## free-standing (110) film of 10 cation layers cut from zinc blende (F-43m) AlN, 2×2 slab supercell, top and bottom each binding 3 HF per 54 Å² cell, (hkl) in the 4.4 × 4.4 × 4.4 Å setting
PBEsol on r²SCAN+rVV10 geometries results
remark: not checked against measurements
surface energy (mean of both faces, relative to the crystal and free HF at 0 K): -0.36 J/m²
energy relative to the bulk wurtzite (P63mc) phase and free HF at 0 K: -15.4 meV per cation
energy of the crystal that it was cut from relative to the bulk wurtzite (P63mc) phase: 44.7 meV per cation
energy change from the bare film (per HF taken up, negative if favorable): -3.155 eV

## pyridine adsorbed on bare β-Mo2N(001), coverage 0.69 × 10¹⁴ cm⁻², molecular state
r²SCAN+rVV10 results
remark: the surface is metastable, as it has a lower form
net Bader charge on the adsorbate: -1.09 e
work function change on adsorption: -0.08 eV

## the gas-phase dissociation Ru(chd)(CO)3 → Ru(CO)3 + chd, chd: 1,3-cyclohexadiene
PBE0-D3(BJ)//ωB97X-D3(BJ) results
remark: not checked against measurements
bond dissociation energy at 0 K: 2.77 eV

## interstitial N at the metastable form of the coincidence interface of C54 TiSi2(001) with N-terminated TiN(111), solute coverage of one atom per 1.38 nm², surface unit cells matched 7:19, relative rotation 4.2°, -3.1% and -3.6% strain on TiN, a < b < c setting
r2SCAN results
remark: not checked against measurements; an idealized interface, with no sites tried inside the TiN; the clean interface may be only metastable; the fracture surfaces are metastable; the host has moments that may be an artifact; the conductor would break within itself first
free-surface segregation energy from an interstitial site in bulk TiSi2 (negative if bound) (solute on the TiSi2 fracture surface): -4.38 eV

## Al₂O₃-covered, arsenic-terminated In₀.₅Ga₀.₅As(001), Ga atom (bonded to 4 As at 2.49 to 2.83 Å; 2.5 Å from the defect's centre; 2.5 Å into the In0.5Ga0.5As from the interface) at an As dangling bond (backed by one As, one Ga and one In) (charge -1; 1.0 Å into the In0.5Ga0.5As from the interface) in a stack
r²SCAN ΔSCF on HSE06 geometries results
remark: atoms' shifts narrowly missed their lab check; one small model of the interface; the alloy is an ordered stand-in
core-level Ga 2p binding-energy shift (relative to the same atom without the defect): -0.44 eV

## interstitial H at the Σ3 (112)[11̄0] STGB in CsCl-structured RuAl, solute coverage of 4.59 nm⁻²
PBEsol + Landauer transport results
remark: the same calculation in r2SCAN missed its lab check on pure metals' clean boundaries
specific resistance added to the clean boundary's: -0.014 fΩ m²
specific resistance: 0.608 fΩ m²
mean electron reflection probability: 45.4 %
Landauer conductance per area: 0.7466 ×10¹⁵ S/m²

## cyclo[C(CH₃)CH₂CH₂CHCH] adsorbate on PtSi(011) with Si termination (axes b < a < c)
optB88-vdW//rev-vdW-DF2 results
remark: the same calculation in rev-vdW-DF2 missed its lab check
formation energy (against CH4(g) and H2(g)): 4.05 eV

## rutile SnO₂ [P4₂/mnm], Zr incorporated on the Sn sublattice, N_defect = 1E+20 cm-3, zero defect charge
PBEsol (partly with r²SCAN force constants) + T-matrix and Boltzmann transport results
remark: the same calculation in r2SCAN missed its lab check
lattice thermal conductivity at 300 K (perpendicular to c): 30.7 W/(m K)
lattice thermal conductivity at 300 K (along c): 45.2 W/(m K)

## gaseous Zr(SiMe3)Cl3, name: trichloro(trimethylsilyl)zirconium
PBE0-D3(BJ)//ωB97X-D3(BJ) results
remark: not checked against measurements
vertical ionization energy: 8.34 eV
adiabatic ionization energy: 7.71 eV
vertical electron affinity: 1.08 eV
adiabatic electron affinity: 1.52 eV
anion vertical detachment energy: 1.96 eV

## O vacancy next to 2 substitutional N on 2 neighboring O sites, near the interface of amorphous Al₂O₃ on amorphous InGaZnO₄, at a depth of 1.2 Å in amorphous Al₂O₃ from interface 1
HISS results
remark: one site in one model; a metastable level in HSE06; the defect moves or rebonds away from this site; includes a wider rearrangement of the stack; an unsure charge correction; the same calculation in HSE06 missed its lab check
transition level above valence band of amorphous InGaZnO4 (+3/+2): 1.95 eV

## metal-insulator-metal structure with W(110) electrodes and an amorphous HfO₂ dielectric, O atom (bonded to 2 Hf at 1.88 to 2.03 Å with an angle of 114°; 3.6 Å into the amorphous HfO2 from the electrode's outer plane) in a stack
PBEsol ΔSCF on r²SCAN geometries results
remark: atoms' shifts narrowly missed their lab check; one small model of the interface; the stack has a lower, rebuilt form; the shift's zero is unsure by a few tenths of an eV
core-level O 1s binding-energy shift (relative to the mean line 3 to 5.5 Å from the metal in the amorphous HfO2): -0.28 eV
initial-state part of the O 1s shift (relative to the mean line 3 to 5.5 Å from the metal in the amorphous HfO2): -0.37 eV
final-state (screening) part of the O 1s shift (relative to the mean line 3 to 5.5 Å from the metal in the amorphous HfO2): 0.09 eV

## m-ZrO₂, C interstitial, charge state +4
r2SCAN results
Bader charge of O (mean over 3 atoms 1.3 Å from the defect's centre): -1.28 e
Bader charge of Zr (one atom 2.5 Å from the defect's centre): 2.59 e
Bader charge of O (one atom 2.6 Å from the defect's centre): -1.35 e
Bader charge of Zr (one atom 2.8 Å from the defect's centre): 2.64 e
Bader charge of Zr (one atom 2.9 Å from the defect's centre): 2.66 e
Bader charge of O (mean over 2 atoms 2.9 Å from the defect's centre, the lower in value of 2 sorts there): -1.35 e

## wurtzite ZnO with 8.33% Li and 8.33% Sc on the cation sublattice, zero stress, single Zn₄₀Li₄Sc₄O₄₈ SQS, monodomain state
r2SCAN results
remark: not checked against measurements
elastic constant C11: 189 GPa
elastic constant C12: 116 GPa
elastic constant C13: 96 GPa
elastic constant C33: 156 GPa
elastic constant C44: 38 GPa

## RuCp2 adsorbed on amorphous SiO2 with 4.1 OH per nm², coverage 0.69 × 10¹⁴ cm⁻², molecular state
ωB97M-V//r²SCAN+rVV10 results
remark: the same calculation in r2SCAN+rVV10 missed its lab check; one small patch, and a learned potential made the glass; the surface is metastable, as it has a lower form
adsorption energy (negative if bound): -1.04 eV

## P-doped 2H-MoSe₂ (P63/mmc) with 1.56% of Se sites substituted (5.0×10²⁰ cm⁻³), bulk layered structure, periodically repeated neutral impurities, r2SCAN+rVV10 lattice of the pure host, spin-orbit coupling not included
TASK on r²SCAN+rVV10 geometries results
remark: the same calculation in HSE06 missed its lab check; the mass is rough, as the band is strongly mixed; the sampled k-points may miss some valleys
optical effective mass of the holes: 1.13 m_e
unscreened plasma energy: 0.783 eV

## amorphous indium-gallium oxide (1:1 In:Ga), Ga atom (neighbours O at 1.80, 1.83 and 1.86 Å; H at 1.70 Å; nearest metal Ga at 3.18 Å; 1.7 Å from the defect) at an O vacancy holding two H (charge +2; as one H on metal and a hydroxyl; the missing O was bonded to 1 In and 2 Ga; nearest metals Ga at 1.8 Å, Ga at 1.9 Å, In at 2.4 Å, Ga at 3.4 Å and In at 3.8 Å)
LAK ΔSCF on r²SCAN geometries results
remark: not checked against measurements; a learned potential made the glass; without the cell's charged background, about 0.2 eV higher per unit of positive charge
core-level Ga 2p binding-energy shift (relative to its element's mean in the defect-free film): 0.77 eV

## gaseous Al(hfac)⁺, doublet, cation of: (hexafluoroacetylacetonato)aluminium
ωB97X-D3(BJ) results
Al-O distance (center to ligand): 1.774 Å
O-Al-O angle: 96 degrees

## the gas-phase dissociative electron attachment e⁻ + ZnCl2(OH2) → ZnCl(OH2)⁻ (as loosely held pieces) + Cl
ωB97M-V//ωB97X-D3(BJ) results
remark: not checked against measurements
thermochemical threshold energy at 0 K: 2.36 eV

## gaseous Ge(hmds), name: (bis(trimethylsilyl)amido)germanium
ωB97M-V//ωB97X-D3(BJ) results
Ge 4p share of the extra electron's orbital in the relaxed anion: 90 %
N 2p share of the extra electron's orbital in the relaxed anion: 7 %
root-mean-square radius of the extra electron's orbital in the relaxed anion: 2.1 Å

## fluorinated monoclinic HfO2(001), with 7.6 bridging F per nm², surface O atom (bonded to 3 Hf; 1.7 Å below the surface's top heavy atom; one of 4 alike)
r²SCAN+rVV10 results
remark: one of several forms of this termination; the surface is metastable, as it has a lower form
shortest bond length O-Hf: 2.03 Å
longest bond length O-Hf: 2.20 Å

## cubic rocksalt (B1) GaN with zinc and tantalum substituting 33.3% and 16.7% of the cations, respectively, fully relaxed Ga₂₄Zn₁₆Ta₈N₄₈ supercell, one special quasi-random structure
LDA results
remark: the same calculation in r2SCAN+rVV10 missed its lab check
energy relative to the wurtzite phase: 454.5 meV per formula unit

## ordered Sc₀.₁₂₅Al₀.₈₇₅N [Cm], Ga incorporated on the Al sublattice, atomically ordered alloy, substitution at the 2a Wyckoff site, 4 neighbouring N atoms, average site–N distance 1.91 Å
DD-RSH-CAM results
remark: this charge state isn't settled
distance from the Ga atom to its nearest neighbour, N (charge +1): 1.93 Å
displacement of the Ga atom from the lattice site (charge +1): 0.02 Å
distance from the Ga atom to its nearest neighbour, N (charge 0): 1.93 Å
displacement of the Ga atom from the lattice site (charge 0): 0.01 Å

## RhHfGe [P6̄2m], after r2SCAN structural relaxation
LAK results
mean Fermi velocity: 3.31 ×10⁵ m/s

## tetragonal (P42/nmc) Hf₀.₂₅Zr₀.₇₅O₂ with uncompensated O vacancies on 4.69% of the O sites, fully relaxed Zr₂₄Hf₈O₆₁ supercell, one special quasi-random structure
r²SCAN+rVV10 results
mean Bader charge of Hf: 2.73 e
mean Bader charge of Zr: 2.55 e
mean Bader charge of O: -1.36 e

## N-doped amorphous In-Zn-O (one N_O, In:Zn = 1:3), oxygen position formerly bound to one zinc (2.02 Å) and three indium atoms (2.11, 2.11, 2.45 Å)
r2SCAN results
remark: a learned potential made the glass; not checked against measurements, and a related check on crystals missed; one site in one model
reaction energy of filling the O vacancy (negative if favourable) (from ½N2, charge 0 when empty and -1 when filled, Fermi level at the conduction band minimum): 0.94 eV
reaction energy of filling the O vacancy (negative if favourable) (from ½N2, charge +2 when empty and -1 when filled, Fermi level at the conduction band minimum): 2.21 eV

## amorphous gallium-zinc oxide (5:1 Ga:Zn), O atom (bonded to 2 Ga and 1 Zn; 3.38 Å from the defect) at an O vacancy (charge 0; the missing O was bonded to 3 Ga; nearest metals Ga at 1.5 Å, Ga at 1.9 Å, Ga at 2.5 Å, Ga at 3.1 Å and Ga at 3.5 Å)
r2SCAN results
remark: such values missed their lab check; a learned potential made the glass
quadrupole coupling C_Q of ¹⁷O: 5.43 MHz
field-gradient asymmetry η: 0.28

## H–Si(110) (one Si–H bond per surface Si), band of the rock of CH3 bonded to Si (mixed with the antisymmetric Si-C stretch of CH3 bonded to Si; the 2nd highest in wavenumber of 3 such; 2 modes per cell) at the reacting site after the step Si-H* + SiMe3(NMe2) → Si-SiMe3* + HNMe2, simulation cell of 1.3 nm²
PBEsol results
remark: not checked against measurements; the product may have lower forms
infrared intensity (per cell, field normal to the surface): 0.6 km/mol

## clean (110) surface of tungsten, inhibitor layer of diethyl sulfide (bound by Et2S → C2H5S* + C2H5*), supercell area of 1.48 nm²
optB88-vdW//r²SCAN+rVV10 results
remark: r2SCAN+rVV10 missed its lab check on layers' densities and losses
reaction energy per added molecule (from 0 to 0.7 per nm²): -3.03 eV
reaction energy per added molecule (from 0.7 to 1.3 per nm²): -3.04 eV
reaction energy per added molecule (from 1.3 to 2 per nm²): -2.91 eV
reaction energy per added molecule (from 2 to 2.7 per nm²): -2.54 eV
reaction energy per added molecule (from 2.7 to 3.4 per nm²): -0.67 eV

## a-Si₃N₄ slab terminated by NH₂ (4.3 nm⁻²) and NH (4.3 nm⁻²), MoO2Cl2 adsorbed on a full inhibitor layer of trichloro(propyl)silane (bound by Si(nPr)Cl3 + H* → SiC3H7Cl2* + HCl; 2.6 per nm²), at a gas pressure of 10 Pa, in a 1.16 nm² simulation cell
transition-state theory on rev-vdW-DF2//r²SCAN+rVV10 results
remark: not checked against measurements; one patch of a glass that a learned potential made; the slab has a lower form; with estimated vibrations
log10 of the equilibrium fractional coverage by the intact molecule, ignoring reactions (400 °C): -10.0

## bare Ru(0001), reaction [C6H4N3]H* + Hf(NMe2)4 → [C6H4N3]Hf(NMe2)3* + HNMe2 (Hf(NMe2)4 = tetrakis(dimethylamido)hafnium) at a full inhibitor layer of benzotriazole (bound by benzotriazole → C6H5N3*; 1.9 per nm²), 1.57 nm² cell, gas at 10 Pa
transition-state theory on r²SCAN+rVV10 results
remark: not checked against measurements; a higher saddle may lie on the way; with estimated vibrations
Arrhenius activation energy of the reaction from the adsorbed state (250 °C): 0.46 eV
log10 of the prefactor of the reaction from the adsorbed state in s⁻¹ (250 °C): 13.1
log10 of the rate constant of the reaction from the adsorbed state in s⁻¹ (250 °C): 8.7
log10 of the reverse rate constant in s⁻¹ (250 °C): 6.7
log10 of the reaction probability per collision (250 °C): -0.7

## isolated neutral Cl–Sc atom pair, lowest-energy state found, separate α and β spatial orbitals
scalar-relativistic r²SCAN results
expectation value of S² (1 Å apart): 6.00
expectation value of S² (1.1 Å apart): 2.27
expectation value of S² (1.2 Å apart): 2.03
expectation value of S² (1.3 Å apart): 0.00
expectation value of S² (1.4 Å apart): 0.00
expectation value of S² (1.5 Å apart): 0.00

## (3 3 10) symmetric tilt boundary with tilt axis [11̄0] in C11b MoSi₂
r2SCAN results
remark: not checked against measurements
grain boundary energy: 2.163 J/m²
excess volume per area: 0.26 Å